First-principles data

Compound	Symmetry	Case	Method	Result
trigonal VSnS4	P3m1	constrained to the VSnSe4 lattice	PBE+D3(BJ)	density of states within about 0.2 eV of the Fermi level 0.572 states/eV per atom; spin polarisation near the Fermi level 93.06 %; largest spin moment on one atom 1.157 μB
RuSi	P4/nmm	-	GGA-PBE	density of states within about 0.2 eV of the Fermi level 0.498 states/eV per atom; mean Fermi velocity 3.805 10⁵ m/s; energy relative to the P213 structure 158.7 meV/atom
monoclinic TiTa2W2Cr	C2/m	+3.6% axial strain along [100] at fixed cross-section	GGA-PBEsol	density of states within about 0.2 eV of the Fermi level 0.447 states/eV per atom; energy relative to the unstrained cell 22.95 meV/atom; uniaxial stress, positive in tension 12.41 GPa
hexagonal WBiI	P-6m2	-	r²SCAN+rVV10	density of states within about 0.2 eV of the Fermi level 0.933 states/eV per atom
tetragonal WCoSi4	P4/mmm	-	GGA-PBE	density of states within about 0.2 eV of the Fermi level 0.278 states/eV per atom
tetragonal TaNb2Ru3	P4/mmm	(100) plane strained biaxially by -3.6%, remaining dimensions unchanged	r²SCAN	density of states within about 0.2 eV of the Fermi level 0.930 states/eV per atom
rhombohedral PtIrNiAl	R3m	-	optB88-vdW	density of states within about 0.2 eV of the Fermi level 0.974 states/eV per atom
rhombohedral LiAgF3	R3c	-	GGA-PBE	density of states within about 0.2 eV of the Fermi level 0.501 states/eV per atom